First-principles data

r2SCAN predicts that Al2InY5 (I4/mcm, no. 140) has a formation energy of -0.45 eV/atom.
r2SCAN+rVV10 gives C13H23N3O3 (P1) a formation energy of -0.29 eV/atom.
r2SCAN gives BaSi6N8 (Imm2, no. 44) a formation energy of -1.32 eV/atom.
r2SCAN predicts that Au4GaBi (C2/m) has a formation energy of -0.01 eV/atom.